Relaxed structures from a DFT study of Cu(cyclo[CH2CH2CHCHCH2CHCHCH])(hfac) adsorbed on Al/Cu-terminated θ-CuAl2(101)

They can include metastable forms and reference structures, such as a clean host or a free molecule. Learned potentials proposed many of the starting structures, and made any amorphous part.

A slab (Al64C13Cu33F6H12O2), relaxed in rev-vdW-DF2 with the first 40 atoms held:
130
Lattice="14.366 0 0 -5.9777 13.0633 0 0 0 25" pbc="T T F"
Al 4.841 0.175 6
Al 9.481 1.808 6
Al -0.245 3.441 6
Al 4.395 5.074 6
Al 9.035 6.707 6
Al -0.691 8.339 6
Al 3.949 9.972 6
Al 8.589 11.605 6
Cu 0.677 1.055 6.348
Cu 5.317 2.688 6.348
Cu 9.958 4.321 6.348
Cu 0.232 5.954 6.348
Cu 4.872 7.587 6.348
Cu 9.512 9.22 6.348
Cu -0.214 10.852 6.348
Cu 4.426 12.485 6.348
Al 12.49 0.901 6.696
Al 2.764 2.534 6.696
Al 7.404 4.167 6.696
Al -2.322 5.8 6.696
Al 2.318 7.433 6.696
Al 6.958 9.066 6.696
Al -2.768 10.699 6.696
Al 1.872 12.332 6.696
Al 7.045 1.556 7.896
Al 11.685 3.189 7.896
Al 1.959 4.822 7.896
Al 6.599 6.455 7.896
Al -3.127 8.088 7.896
Al 1.513 9.721 7.896
Al 6.153 11.353 7.896
Al -3.573 12.986 7.896
Cu 4.492 1.402 8.244
Cu 9.132 3.035 8.244
Cu -0.594 4.668 8.244
Cu 4.046 6.301 8.244
Cu 8.686 7.934 8.244
Cu -1.04 9.567 8.244
Cu 3.6 11.2 8.244
Cu 8.24 12.833 8.244
Al 10.032 0.637 8.588
Al 0.301 2.277 8.58
Al 4.95 3.903 8.591
Al 9.565 5.565 8.562
Al -0.161 7.182 8.592
Al 4.501 8.797 8.601
Al 9.17 10.446 8.608
Al -0.6 12.073 8.582
Al 7.385 4.167 9.743
Al -2.35 5.73 9.733
Al 2.288 7.379 9.724
Al 6.93 9.066 9.715
Al 1.846 12.248 9.705
Al 12.479 0.853 9.759
Al 2.734 2.481 9.765
Al -2.765 10.665 9.774
Cu 3.616 0.101 10.127
Cu 3.183 4.995 10.137
Cu 2.755 9.883 10.131
Cu 7.388 11.543 10.132
Cu 8.275 1.71 10.15
Cu -1.453 3.364 10.166
Cu 7.805 6.686 10.19
Cu -1.906 8.29 10.217
Al 5.702 1.467 10.519
Al 10.356 3.125 10.498
Al 0.627 4.795 10.526
Al 5.281 6.458 10.53
Al 9.891 8.1 10.522
Al 0.201 9.683 10.515
Al 4.836 11.332 10.487
Al -4.913 12.997 10.494
Al 9.502 5.469 11.528
Al 4.892 3.818 11.563
Al -0.172 7.122 11.64
Al 9.956 0.556 11.658
Al 0.231 2.231 11.679
Al 4.489 8.77 11.677
Al 9.025 10.425 11.703
Al -0.704 11.97 11.676
Cu 7.4 0.265 11.933
Cu -2.722 6.817 11.938
Cu 12.064 1.955 12.029
Cu 2.354 3.612 12.029
Cu 6.973 5.212 12.013
Cu 1.956 8.505 12
Cu 6.519 10.201 12.009
Cu -3.229 11.81 11.988
Al 7.536 2.864 12.224
Al 2.376 6.127 12.305
Al 1.923 10.999 12.321
Al 2.751 1.219 12.367
Al 11.946 4.422 12.395
Al 7.252 7.936 12.363
Al -2.803 9.409 12.421
Al 6.525 12.654 12.362
O 8.362 2.826 13.803
Cu 10.456 5.898 13.872
O 7.599 7.165 13.907
C 7.307 5.761 13.953
H 0.425 8.759 14.076
F 4.972 6.307 14.226
H 0.667 6.54 14.53
C -2.813 9.156 14.485
C 8.716 3.733 14.685
C 8.386 5.065 14.734
H 9.616 8.217 14.701
C -0.368 8.323 14.702
H -3.378 10.094 14.658
C 6.016 5.607 14.762
F 5.62 4.305 14.851
H -1.055 10.317 14.883
C -0.22 7.016 14.973
C -3.691 8.079 14.964
C -1.424 9.308 15.131
H -1.368 5.241 15.152
F 10.634 2.441 15.275
H 8.624 5.56 15.678
C 9.568 3.102 15.786
C -1.025 6.074 15.803
C 10.91 7.013 15.803
F 6.138 6.058 16.044
H 10.001 6.569 16.209
H -1.543 9.299 16.228
F 8.832 2.202 16.482
H -0.332 5.594 16.517
C -2.217 6.626 16.585
F 10.044 4.01 16.676
H -1.883 7.47 17.208
H -2.527 5.842 17.292

A slab (Al64C13Cu33F6H12O2), relaxed in rev-vdW-DF2 with the first 40 atoms held:
130
Lattice="14.366 0 0 -5.9777 13.0633 0 0 0 25" pbc="T T F"
Al 4.841 0.175 6
Al 9.481 1.808 6
Al -0.245 3.441 6
Al 4.395 5.074 6
Al 9.035 6.707 6
Al -0.691 8.339 6
Al 3.949 9.972 6
Al 8.589 11.605 6
Cu 0.677 1.055 6.348
Cu 5.317 2.688 6.348
Cu 9.958 4.321 6.348
Cu 0.232 5.954 6.348
Cu 4.872 7.587 6.348
Cu 9.512 9.22 6.348
Cu -0.214 10.852 6.348
Cu 4.426 12.485 6.348
Al 12.49 0.901 6.696
Al 2.764 2.534 6.696
Al 7.404 4.167 6.696
Al -2.322 5.8 6.696
Al 2.318 7.433 6.696
Al 6.958 9.066 6.696
Al -2.768 10.699 6.696
Al 1.872 12.332 6.696
Al 7.045 1.556 7.896
Al 11.685 3.189 7.896
Al 1.959 4.822 7.896
Al 6.599 6.455 7.896
Al -3.127 8.088 7.896
Al 1.513 9.721 7.896
Al 6.153 11.353 7.896
Al -3.573 12.986 7.896
Cu 4.492 1.402 8.244
Cu 9.132 3.035 8.244
Cu -0.594 4.668 8.244
Cu 4.046 6.301 8.244
Cu 8.686 7.934 8.244
Cu -1.04 9.567 8.244
Cu 3.6 11.2 8.244
Cu 8.24 12.833 8.244
Al 10.007 0.643 8.576
Al 0.259 2.285 8.595
Al 4.955 3.928 8.578
Al 9.585 5.536 8.617
Al -0.129 7.169 8.604
Al 4.512 8.824 8.572
Al 9.123 10.438 8.598
Al -0.628 12.096 8.583
Al 2.744 2.491 9.618
Al 12.451 0.835 9.714
Al -2.335 5.76 9.739
Al 2.316 7.414 9.723
Al -2.795 10.649 9.745
Al 1.838 12.283 9.75
Al 7.375 4.123 9.765
Al 6.938 9.012 9.768
Cu 8.247 1.728 10.139
Cu -1.908 8.273 10.118
Cu 2.736 9.898 10.139
Cu 3.562 0.154 10.224
Cu 3.192 5.048 10.2
Cu 7.836 6.626 10.153
Cu 7.366 11.532 10.151
Cu -1.434 3.359 10.258
Al 5.683 1.546 10.535
Al 10.323 3.2 10.527
Al 0.641 4.75 10.481
Al 5.294 6.461 10.511
Al 9.917 8.054 10.471
Al 0.184 9.686 10.492
Al 4.824 11.285 10.5
Al 0.962 0.006 10.61
Al 9.876 0.508 11.634
Al 4.958 3.899 11.605
Al -0.255 7.133 11.639
Al 9.042 10.348 11.611
Al -0.645 12.006 11.562
Al 9.556 5.499 11.725
Al 4.39 8.729 11.706
Cu 2.478 3.485 11.83
Cu 11.922 1.886 11.913
Cu 7.389 0.346 12.034
Cu -2.772 6.91 11.986
Cu 1.874 8.506 11.984
Cu 6.517 10.124 12.039
Cu -3.211 11.697 11.975
Al 0.116 2.361 12.073
Cu 7.03 5.266 12.056
Al 7.444 2.863 12.341
Al 1.876 11.018 12.348
Al -2.064 4.642 12.373
Al 2.205 6.109 12.385
Al 6.962 7.754 12.368
Al -2.792 9.328 12.358
Al 6.454 12.609 12.35
Al 2.648 1.162 12.488
O -0.07 3.12 13.731
O 1.798 5.439 14.023
H -3.125 11.958 13.962
H 5.001 1.943 14.143
Cu 1.931 3.039 14.13
C -1.038 4.075 14.151
C -3.228 13.042 14.226
H -5.342 12.55 14.325
F 11.84 2.254 14.662
H -1.158 12.734 14.723
C 1.401 0.08 14.845
C -0.496 5.288 14.81
C 0.732 5.851 14.757
C 3.984 0.291 15.092
C 4.504 1.735 15.111
C 12.382 3.405 15.148
F 1.761 7.981 15.117
H 3.995 3.86 15.188
C 3.554 2.873 15.388
F 11.345 4.225 15.474
H -1.204 5.789 15.474
C 1.083 6.969 15.72
C 0.972 0.757 15.928
H 5.318 1.799 15.859
H -2.191 13 16.117
H -0.087 0.656 16.177
C 2.405 2.877 16.165
F -1.369 3.062 16.317
F 0.005 7.513 16.328
H 2.041 3.855 16.498
F 1.907 6.497 16.705
C 1.762 1.677 16.838
H 2.536 1.11 17.383
H 1.074 2.059 17.605

A slab (Al64C13Cu33F6H12O2), relaxed in rev-vdW-DF2 with the first 40 atoms held:
130
Lattice="14.366 0 0 -5.9777 13.0633 0 0 0 25" pbc="T T F"
Al 4.841 0.175 6
Al 9.481 1.808 6
Al -0.245 3.441 6
Al 4.395 5.074 6
Al 9.035 6.707 6
Al -0.691 8.339 6
Al 3.949 9.972 6
Al 8.589 11.605 6
Cu 0.677 1.055 6.348
Cu 5.317 2.688 6.348
Cu 9.958 4.321 6.348
Cu 0.232 5.954 6.348
Cu 4.872 7.587 6.348
Cu 9.512 9.22 6.348
Cu -0.214 10.852 6.348
Cu 4.426 12.485 6.348
Al 12.49 0.901 6.696
Al 2.764 2.534 6.696
Al 7.404 4.167 6.696
Al -2.322 5.8 6.696
Al 2.318 7.433 6.696
Al 6.958 9.066 6.696
Al -2.768 10.699 6.696
Al 1.872 12.332 6.696
Al 7.045 1.556 7.896
Al 11.685 3.189 7.896
Al 1.959 4.822 7.896
Al 6.599 6.455 7.896
Al -3.127 8.088 7.896
Al 1.513 9.721 7.896
Al 6.153 11.353 7.896
Al -3.573 12.986 7.896
Cu 4.492 1.402 8.244
Cu 9.132 3.035 8.244
Cu -0.594 4.668 8.244
Cu 4.046 6.301 8.244
Cu 8.686 7.934 8.244
Cu -1.04 9.567 8.244
Cu 3.6 11.2 8.244
Cu 8.24 12.833 8.244
Al 10.007 0.643 8.576
Al 0.257 2.285 8.594
Al 4.955 3.929 8.578
Al 9.583 5.536 8.617
Al -0.129 7.169 8.604
Al 4.512 8.824 8.572
Al 9.123 10.438 8.598
Al -0.628 12.096 8.584
Al 2.742 2.491 9.614
Al 12.451 0.836 9.715
Al -2.337 5.761 9.738
Al 2.316 7.414 9.722
Al -2.796 10.651 9.747
Al 7.374 4.123 9.766
Al 6.938 9.012 9.768
Al 1.838 12.284 9.75
Cu 8.247 1.728 10.139
Cu -1.907 8.274 10.117
Cu 2.736 9.898 10.14
Cu 3.562 0.155 10.225
Cu 3.192 5.047 10.201
Cu 7.835 6.626 10.153
Cu 7.365 11.533 10.152
Cu -1.433 3.36 10.259
Al 5.682 1.546 10.535
Al 10.324 3.201 10.528
Al 0.642 4.749 10.481
Al 5.293 6.461 10.512
Al 9.918 8.054 10.47
Al 0.183 9.688 10.492
Al 4.823 11.287 10.5
Al 0.962 0.006 10.607
Al 9.876 0.51 11.635
Al 4.959 3.899 11.607
Al -0.254 7.133 11.64
Al 9.042 10.347 11.607
Al -0.647 12.007 11.566
Al 9.56 5.5 11.724
Al 4.39 8.729 11.706
Cu 2.48 3.477 11.828
Cu 11.924 1.888 11.915
Cu 7.389 0.346 12.034
Cu -2.771 6.913 11.985
Cu 1.873 8.508 11.985
Cu 6.517 10.125 12.039
Cu -3.212 11.7 11.98
Al 0.115 2.359 12.075
Cu 7.032 5.266 12.057
Al 7.441 2.862 12.343
Al 1.875 11.019 12.349
Al -2.041 4.655 12.372
Al 2.214 6.111 12.378
Al 6.962 7.754 12.367
Al -2.791 9.329 12.356
Al 6.451 12.61 12.351
Al 2.641 1.154 12.49
O -0.062 3.122 13.732
O 1.822 5.428 14.015
H -3.168 11.93 13.959
Cu 1.942 3.031 14.127
H 4.993 1.887 14.155
C -1.022 4.086 14.151
C -3.258 13.017 14.221
H -5.378 12.546 14.304
F 11.836 2.28 14.658
H -1.198 12.678 14.738
C 1.367 0.069 14.83
C -0.468 5.291 14.815
C 0.765 5.843 14.76
C 3.95 0.248 15.098
C 4.489 1.684 15.121
C 12.389 3.425 15.146
F 1.788 7.976 15.12
H 4.01 3.816 15.205
C 3.553 2.834 15.396
F 11.36 4.256 15.468
H -1.168 5.794 15.485
C 1.134 6.951 15.727
C 0.938 0.75 15.909
H 5.302 1.736 15.872
H -2.24 12.961 16.121
H -0.125 0.659 16.15
C 2.398 2.851 16.164
F -1.37 3.077 16.317
F 0.07 7.479 16.372
H 2.046 3.833 16.497
F 1.988 6.471 16.683
C 1.729 1.66 16.828
H 2.488 1.083 17.383
H 1.038 2.052 17.585

A slab (Al64C13Cu33F6H12O2), relaxed in rev-vdW-DF2 with the first 40 atoms held:
130
Lattice="14.366 0 0 -5.9777 13.0633 0 0 0 25" pbc="T T F"
Al 4.841 0.175 6
Al 9.481 1.808 6
Al -0.245 3.441 6
Al 4.395 5.074 6
Al 9.035 6.707 6
Al -0.691 8.339 6
Al 3.949 9.972 6
Al 8.589 11.605 6
Cu 0.677 1.055 6.348
Cu 5.317 2.688 6.348
Cu 9.958 4.321 6.348
Cu 0.232 5.954 6.348
Cu 4.872 7.587 6.348
Cu 9.512 9.22 6.348
Cu -0.214 10.852 6.348
Cu 4.426 12.485 6.348
Al 12.49 0.901 6.696
Al 2.764 2.534 6.696
Al 7.404 4.167 6.696
Al -2.322 5.8 6.696
Al 2.318 7.433 6.696
Al 6.958 9.066 6.696
Al -2.768 10.699 6.696
Al 1.872 12.332 6.696
Al 7.045 1.556 7.896
Al 11.685 3.189 7.896
Al 1.959 4.822 7.896
Al 6.599 6.455 7.896
Al -3.127 8.088 7.896
Al 1.513 9.721 7.896
Al 6.153 11.353 7.896
Al -3.573 12.986 7.896
Cu 4.492 1.402 8.244
Cu 9.132 3.035 8.244
Cu -0.594 4.668 8.244
Cu 4.046 6.301 8.244
Cu 8.686 7.934 8.244
Cu -1.04 9.567 8.244
Cu 3.6 11.2 8.244
Cu 8.24 12.833 8.244
Al 10.001 0.663 8.595
Al 0.296 2.275 8.578
Al 4.865 3.912 8.589
Al 9.589 5.559 8.58
Al -0.149 7.171 8.61
Al 4.512 8.803 8.604
Al 9.16 10.459 8.573
Al -0.588 12.079 8.601
Al 7.348 4.11 9.562
Al 2.732 2.469 9.718
Al 2.286 7.395 9.73
Al 6.96 9.045 9.722
Al 12.465 0.847 9.754
Al -2.352 5.744 9.768
Al -2.778 10.645 9.773
Al 1.855 12.305 9.753
Cu 3.642 0.107 10.142
Cu -1.454 3.354 10.138
Cu 2.735 9.904 10.114
Cu 7.384 11.527 10.142
Cu 8.227 1.798 10.241
Cu 7.829 6.671 10.199
Cu -1.898 8.249 10.157
Cu 3.196 5.004 10.265
Al 10.39 3.161 10.481
Al 0.61 4.837 10.534
Al 5.278 6.373 10.485
Al 9.917 8.096 10.527
Al 0.183 9.688 10.488
Al 4.831 11.316 10.492
Al -4.877 12.913 10.504
Al 5.654 1.721 10.693
Al 9.985 0.565 11.603
Al 0.189 2.132 11.631
Al 9.59 5.51 11.593
Al -0.641 12.028 11.601
Al -0.155 7.126 11.727
Al 4.393 8.777 11.66
Al 9.044 10.375 11.713
Cu 7.086 5.043 11.777
Cu 2.223 3.52 11.921
Cu 7.427 0.35 12.021
Cu 12.063 1.973 12.035
Cu 1.871 8.552 11.994
Cu 6.52 10.138 11.993
Cu -3.174 11.76 12.037
Al 4.81 3.953 12.077
Cu -2.707 6.881 12.055
Al 2.8 1.191 12.341
Al 1.883 11 12.307
Al 12.155 4.498 12.351
Al 2.791 6.362 12.374
Al 6.888 7.74 12.353
Al -2.763 9.379 12.37
Al 6.538 12.646 12.357
Al 8.213 3.014 12.564
O 4.582 4.637 13.775
O 6.548 6.966 13.956
Cu 6.599 4.552 14.067
C 3.685 5.682 14.172
H 1.558 12.999 14.236
H 10.068 3.046 14.398
C 8.982 2.864 14.486
F 1.998 4.009 14.56
H 5.383 0.543 14.696
C 7.427 0.859 14.827
C 5.546 7.358 14.787
H 9.543 0.835 14.867
H 8.902 5.002 14.876
C 4.308 6.826 14.885
C 6.159 1.186 15.135
C 8.352 4.074 15.09
C 2.644 5.078 15.113
C 8.736 1.519 15.179
F 6.626 9.452 15.178
F 1.688 5.986 15.445
H 4.875 2.845 15.469
H 3.661 7.306 15.62
C 5.995 8.41 15.782
C 5.601 2.237 16.038
C 7.311 4.222 16.007
H 8.845 1.63 16.271
F 3.181 4.621 16.281
H 7.212 5.236 16.412
F 4.982 8.923 16.516
F 6.899 7.876 16.658
H 4.981 1.706 16.786
C 6.557 3.166 16.796
H 7.265 2.561 17.385
H 5.945 3.707 17.534
